zinc blende silicon carbide, point defect Sn(Si), uncharged defects, concentration 1×10^20 cm^-3 | r²SCAN + T-matrix and Boltzmann transport (remark: this method missed its lab check) | average phonon-defect scattering rate at 2 THz due to the mass difference only 0.89 ns⁻¹ | average phonon-defect scattering rate at 3 THz due to the mass difference only 7.1 ns⁻¹ | average phonon-defect scattering rate at 4 THz due to the mass difference only 52 ns⁻¹ | average phonon-defect scattering rate at 6 THz due to the mass difference only 320 ns⁻¹ | average phonon-defect scattering rate at 8 THz due to the mass difference only 82 ns⁻¹ | average phonon-defect scattering rate at 12 THz due to the mass difference only 59 ns⁻¹
TaSi2 (tantalum disilicide) [P6222], freestanding 0.44 nm (0001) film, 2-monolayer film, J ∥ [11-20], 300 K | PBEsol + non-self-consistent spin-orbit coupling on rescaled r²SCAN geometries (remark: not checked against measurements) | width-normalized ballistic conductance at ΔE_F = -0.2 eV 3.35 G₀/nm | width-normalized ballistic conductance at ΔE_F = -0.1 eV 3.45 G₀/nm | width-normalized ballistic conductance at ΔE_F = +0.1 eV 3.40 G₀/nm | width-normalized ballistic conductance at ΔE_F = +0.2 eV 3.03 G₀/nm